Computed values

Q: What does harmonic transition-state theory on optB88-vdW//rev-vdW-DF2 give for the dissociation of adsorbed BHCl into adsorbed BCl and H on Mo(110) (remark: the same calculation in rev-vdW-DF2 missed its lab check on barriers)?
A: The base-10 logarithm of the forward reaction rate constant in s⁻¹ at 200 °C is 11.0, the base-10 logarithm of the forward reaction rate constant in s⁻¹ at 300 °C is 11.3, the base-10 logarithm of the forward reaction rate constant in s⁻¹ at 400 °C is 11.6 and the log10 of the reverse rate coefficient in s⁻¹ per surface site at 300 °C, for unit coverages of the reacting species is 9.7.

Task: estimate the harmonic transition-state theory on optB88-vdW//rev-vdW-DF2 result for the reaction hfac* + HI* → Hhfac* + I* on Ru(0001) (Hhfac: hexafluoroacetylacetone (enol), hfac: hexafluoroacetylacetonate) (remark: the same calculation in rev-vdW-DF2 missed its lab check on barriers; a lower minimum lies just before the saddle).
Answer: log₁₀(k1/s⁻¹), forward step, per site with θ = 1 for each adsorbed reactant, T = 200 °C 13.0, log₁₀(k1/s⁻¹), forward step, per site with θ = 1 for each adsorbed reactant, T = 300 °C 13.1 and log₁₀(k1/s⁻¹), forward step, per site with θ = 1 for each adsorbed reactant, T = 400 °C 13.1